First-principles data

r2SCAN, without spin-orbit coupling, over all directions gives monoclinic Sr2Ge3O8 (C2/m) an electron effective mass of 0.38 m₀.
r2SCAN, without spin-orbit coupling, over all directions gives orthorhombic Li2SnTeO6 (Pnn2) an electron effective mass of 0.46 m₀.
HSE06 with spin-orbit coupling where it matters, over all directions predicts that tetragonal SrSnO3 (I4/mcm) has an electron effective mass of 0.30 m₀.
Experimentally, MoS2 (P63/mmc) has an electron mass of 0.85 m_e (approximate, electron-doped surface layer, density of order 1e13 cm-2, ARPES). HSE06 with spin-orbit coupling where it matters, over all directions predicts that 2H-MoS2 has an electron effective mass of 0.64 m₀.
r2SCAN, without spin-orbit coupling, over all directions predicts that SrAu2GeSe4 (I222) has an electron effective mass of 0.50 m₀.
r2SCAN+rVV10 gives monoclinic Ag2HgSnTe3S (Cm) an electron effective mass of 0.11 m₀.
r2SCAN+rVV10, without spin-orbit coupling, over all directions predicts that hexagonal Sn3WO6 (P63) has an electron effective mass of 1.65 m₀.
r2SCAN, without spin-orbit coupling, over all directions gives chalcopyrite CuGaTe2 an electron effective mass of 0.09 m₀.